Computed values

Calculations on trigonal Na$_{2}$LiCoH$_{6}$ (sodium lithium cobalt hydride) in P$\bar{3}$m1, No. 164 with r2SCAN yield a heat of formation of -0.35 eV atom⁻¹.

With BEEF-vdW, we obtain for orthorhombic Y$_{3}$ScPd$_{8}$Cu$_{4}$ intermetallic in Immm, No. 71 (remark: doubtful: it includes the strain energy of another functional's geometry) an excess enthalpy over a mechanical mixture of I4/mmm ScPd$_{2}$Cu and I4/mmm YPd$_{2}$Cu of 3.786 meV/atom.

Calculations on YNp3Sb4 in Pm-3m with PBEsol yield an excess enthalpy over a mechanical mixture of Fm$\bar{3}$m NpSb and Fm$\bar{3}$m YSb of 0.303 meV/atom and a Hill-averaged Poisson ratio of 0.320.

With r2SCAN, we obtain for Fe on the Al site in cubic AlAs (site fraction 1/27) an a-axis lattice constant of 5.677 Å, a doped-site bond distance d$_{avg}$, averaged over the 4 nearest neighbours of 2.443 Å and a relative variation of the volume per atom of -0.062 %.

Calculations on monoclinic MgZn$_{2}$Se$_{2}$Te (010) in Cm, No. 8 (4.2 Å thick film) with MS0 (remark: doubtful: it includes the strain energy of another functional's geometry) yield a surface energy per unit area of 0.31 J/m².

Calculations on tetragonal Co$_{4}$Ga intermetallic in I4/m, No. 87 with PBEsol+SOC yield a magnetization M of 1.03 μ_B/atom.

Calculations on the (11$\bar{2}$0) facet of rhombohedral Hf$_{2}$TiNbN$_{4}$ (hafnium titanium niobium nitride) in R3m, No. 160 (4.7 Å thick film) with MACE-MPA-0 (machine-learned potential) yield a surface energy per unit area of 2.50 J/m².

Calculations on the (010) surface of GaAlN2 in Cm (7.9 Å film) with HSE06@PBE yield a calculated band gap of 3.47 eV.

With PBEsol, we obtain for W on the Ti site in cubic TiV$_{2}$ intermetallic in Fd$\bar{3}$m, No. 227 (site fraction 1/8) a substitution energy E$_{sub}$ of -0.67 eV.

Calculations on B1 MgO with r2SCAN yield a calculated band gap of 5.73 eV. In experiments on MgO (Fm-3m), the band gap is 7.8 eV (magnesia).

Calculations on the (110) facet of tetragonal Zr$_{4}$TiIn$_{5}$ intermetallic in P4/mmm, No. 123 (4.4 Å thick film) with HSE06 yield a mean density of states in a window of roughly ±0.2 eV centred on E$_{F}$ of 1.382 states/eV per atom.

Calculations on the (100) surface of PdAu in Pmma (4.7 Å film) with MS1 yield a calculated band gap of 0.00 eV.

Calculations on trigonal Pb$_{2}$SnSTe$_{2}$ (11$\bar{2}$0) in P3m1, No. 156 (11.0 Å thick film) with PET-OMat-S (machine-learned potential) yield a surface energy per unit area of 0.28 J/m².

With r2SCAN, we obtain for Ga on the Pd site in L12 Pd$_{3}$Sn in Pm$\bar{3}$m, No. 221 (site fraction 1/24) an a-axis lattice constant of 4.004 Å, a doped-site bond distance d$_{avg}$, averaged over the 12 nearest neighbours of 2.809 Å and a relative variation of the volume per atom of 0.090 %.

Calculations on monoclinic Cu$_{3}$GaAl$_{2}$Se$_{6}$ (copper gallium aluminum selenide) in C2, No. 5 with PET-OMAD-S (machine-learned potential) yield a B$_{0}$ of 69 GPa.

With PBEsol, we obtain for tetragonal CaPt$_{2}$GeSi (100) in P4/nmm, No. 129 (10.6 Å thick film) a mean density of states in a window of roughly ±0.2 eV centred on E$_{F}$ of 0.399 states/eV per atom.

With PBEsol, we obtain for Ga3AlAs2Sb2 in Amm2 a B$_{0}$ of 59 GPa.

Calculations on the (110) facet of tetragonal Zr$_{2}$NbPd intermetallic in P4/mmm, No. 123 (7.1 Å thick film) with PBEsol yield a surface energy per unit area of 2.05 J/m².

With r2SCAN, we obtain for Sc on the La site in rhombohedral perovskite LaCuO$_{3}$ (site fraction 1/8) a substitution energy E$_{sub}$ of 1.56 eV.

Calculations on tetragonal Y$_{5}$PdIn$_{4}$ intermetallic in P4/mmm, No. 123 with HSE06 yield a mean density of states in a window of roughly ±0.2 eV centred on E$_{F}$ of 0.426 states/eV per atom.

With PBEsol, we obtain for rhombohedral NiGeO$_{3}$ in R$\bar{3}$, No. 148 an average electron effective mass of 1.34 m_0.

With r2SCAN, we obtain for the (100) facet of tetragonal InAl$_{4}$Sb$_{5}$ (indium aluminum antimonide) in I$\bar{4}$, No. 82 (14.8 Å thick film) an IP of 4.82 eV.

With LDA, we obtain for Cd on the Zr site in beta-ZrSi in Cmcm, No. 63 (Cd doping level: 8.33%) a mean density of states in a window of roughly ±0.4 eV centred on E$_{F}$ of 0.405 states/eV per atom.

Calculations on monoclinic Ca$_{2}$AlGeAs (010) in P2$_{1}$/m, No. 11 (16.9 Å thick film) with HSE06 yield an IP of 3.94 eV.

Calculations on Zn on the Al site (site 1 of 2) in monoclinic Ti$_{3}$TaAl$_{4}$ intermetallic in C2/m, No. 12 (site fraction 1/16) with optB88-vdW yield a mean density of states in a window of roughly ±0.4 eV centred on E$_{F}$ of 0.762 states/eV per atom.

Calculations on Se on the Te site in trigonal In$_{3}$SbTe$_{2}$ in P$\bar{3}$m1, No. 164 (site fraction 1/8) with PBEsol yield a mean density of states in a window of roughly ±0.4 eV centred on E$_{F}$ of 0.358 states/eV per atom.

With SevenNet-0+D3(BJ) (machine-learned potential), we obtain for triclinic TeSeF in P$\bar{1}$, No. 2 (remark: doubtful: it relaxed to a cell whose proportions differ from the given one's by over 8%) a G$_{Hill}$ of 9.31 GPa, a Young's modulus (Voigt–Reuss–Hill average) of 24.64 GPa and a Hill-averaged Poisson ratio of 0.323.

With HSE06, we obtain for tetragonal La$_{2}$Ta$_{2}$O$_{5}$Se$_{2}$ in I4/mmm, No. 139 (remark: doubtful: it includes the strain energy of another functional's geometry) a heat of formation of -2.67 eV atom⁻¹.

With SevenNet-0 (machine-learned potential), we obtain for tetragonal Co$_{3}$Ni$_{2}$Si$_{10}$ (cobalt nickel silicide) in I4/mmm, No. 139 a B$_{0}$ of 150 GPa.

With r2SCAN, we obtain for the (10$\bar{1}$1) facet of rhombohedral MgFe$_{6}$Ge$_{4}$ (magnesium iron germanide) in R$\bar{3}$m, No. 166 (12.6 Å thick film) (remark: doubtful) a surface energy per unit area of 1.41 J/m².

Calculations on an ultrathin sheet of rhombohedral SbSeCl in R$\bar{3}$m, No. 166 (2 monolayers) with TASK yield an average electron effective mass of 0.22 m_0.

Calculations on delta-YH$_{2}$ in Fm$\bar{3}$m, No. 225 with r2SCAN yield a mean density of states in a window of roughly ±0.4 eV centred on E$_{F}$ of 0.201 states/eV per atom.